crystal, symmetry, theory, E_form [eV per atom], measured
CuDyO3, #62, r2SCAN+U+rVV10, -2.35, -
AgBiTe2 (silver bismuth telluride), #166, r2SCAN+rVV10, -0.18, -
Mg2Si5As8, #111, r²SCAN, -0.20, -
Re4CaSi2, #136, r²SCAN, -0.35, -
InCd3, #63, r2SCAN+rVV10, 0.03, -
OsCoGd2B4, #11, r²SCAN, -0.49, -
Y2Te3 (yttrium(III) telluride), #12, rev-vdW-DF2, -1.39, -
Al3LiH, #129, r²SCAN, -0.08, -
Rh2SrSb2, #129, r²SCAN, -0.78, -
NbS2 (niobium disulfide), #186, rev-vdW-DF2, -1.10, NbS2 (phase not stated): formation enthalpy = -356 kJ/mol (298.15 K)
CuAsTe, #62, r²SCAN, -0.07, -
ScH3 (scandium trihydride), #167, r²SCAN, -0.26, -
Sc3MgS4, #221, r²SCAN, -1.94, -
HoNbO3, Pma2, r2SCAN+U, -3.44, -
CsCl-type ZnTi, -, r²SCAN, -0.23, -
LuSc3Se4, Pm-3m, r2SCANh, -1.79, -